HSE06 run on ordered In0.2Ga0.8P0.6Sb0.4 (#44), uniaxial [001] strain of -0.8% finished: calculated electronic band gap = 0.79 eV
r²SCAN run on Ti8Ni (#139) finished: calculated electronic band gap = 0.00 eV
GW (G0W0 from HSE06) run on Al3B3N3SbP2 (P31m), +1.5% biaxial strain in the (0001) plane finished: calculated electronic band gap = 1.72 eV
BLYP run on GaAs (P63/mmc) finished: calculated electronic band gap = 0.00 eV; vs observed: GaAs (phase not stated): band gap 1.4 eV (direct, absorption edge)
GFN1-xTB (tight binding) run on Ge6Si5C3 (#8), pressurized to 4 GPa finished: calculated electronic band gap = 0.00 eV
HSE06 run on Bi2Te3 (#43) finished: calculated electronic band gap = 0.61 eV; vs observed: Bi2Te3 (R-3m): band gap 0.15 eV (0 K)
LDA run on CoGeSi (#194) finished: calculated electronic band gap = 0.00 eV
HSE06 run on Co3GaC (#221) finished: calculated electronic band gap = 0.00 eV
BEEF-vdW run on HfTa2C (#38) finished: calculated electronic band gap = 0.00 eV
OFR2 run on NbO (#221) finished: calculated electronic band gap = 0.00 eV; vs observed: band gap 0 eV (NaCl type, a metal, no gap)
r²SCAN run on Cd2CoC10N4O8H14Cl4 (#2) finished: calculated electronic band gap = 1.79 eV
r²SCAN+D3(BJ)-ATM run on TaTi5C4 (#156) finished: calculated electronic band gap = 0.00 eV
HSE06 run on thoreaulite (Ta2SnO6) finished: calculated electronic band gap = 2.99 eV
HISS run on CBr4N2S3 (Pna21), at 2 GPa finished: calculated electronic band gap = 2.47 eV
LDA run on VW2 (I4/mmm) finished: calculated electronic band gap = 0.00 eV
PBEsol+SOC run on Ca2OsBiO6 (#148) finished: calculated electronic band gap = 0.00 eV
PBEsol run on Rb2ScAlF4Cl4 (#139) finished: calculated electronic band gap = 4.46 eV
HSE06 run on La2Ni2O5 (#15), pressurized to 4 GPa finished: calculated electronic band gap = 2.13 eV
HSE06 run on Sr2Tl2Se5 (#46) finished: calculated electronic band gap = 0.00 eV
PBEsol+D3 run on C18H4Cl4N4S4 (#2), pressurized to 1.5 GPa finished: calculated electronic band gap = 1.13 eV
M06-SX run on Na2CO3 (P63/mmc), -1% biaxial strain in the (0001) plane finished: calculated electronic band gap = 5.27 eV
GW (G0W0 from r²SCAN) run on Sc2H2FBr3 (P3m1), +2.25% shear strain between [11-20] and [0001] finished: calculated electronic band gap = 4.91 eV
HSE06 run on Ti3Au3Zn3Al2Ga (#2), P-1 site ordering, fraction of unlike pairs = 56% finished: calculated electronic band gap = 0.00 eV
HSE06 run on Cs4SnPb3Br12 (I4/m) finished: calculated electronic band gap = 2.13 eV